{"compound": "Ho2Al3Si2", "space_group": "C2/m", "system": "(001) surface, ending in Si over Ho", "method": "DFT (r2SCAN)", "displacement of surface silicon atoms away from the middle of the slab [angstrom]": 0.09}
{"compound": "Nb0.222V0.778Si2", "space_group": "P6_222, hexagonal", "system": "random-alloy phase", "method": "DFT (r2SCAN)", "ΔE_mix [meV/atom]": 21.4, "interaction parameter Ω [eV per shared site]": 0.371, "net spin moment m_s [Bohr magnetons per atom]": 0.00, "ρ [g cm⁻³]": 4.96, "V/V_Vegard − 1 [%]": 0.5}
{"compound": "Co(C4H6N8)(N3)2", "space_group": "P-1, triclinic", "system": "(0 1 -1) surface plane, outermost layer HN3, subsurface CHN3", "method": "r2SCAN+rVV10", "displacement of surface nitrogen atoms away from the middle of the slab [angstrom]": -0.07, "displacement of surface hydrogen atoms away from the middle of the slab [angstrom]": 0.10}
{"compound": "Ca2PtSnO6", "space_group": "P2_1/c, monoclinic", "system": "Ca_Pt, in the growth regime where the defect forms most readily", "method": "r2SCAN with HSE06 band edges", "remark": "further charges may be stable", "charge-state -1 formation energy (E_F at the VB maximum) [eV]": 3.68, "charge-state -2 formation energy (E_F at the VB maximum) [eV]": 4.36}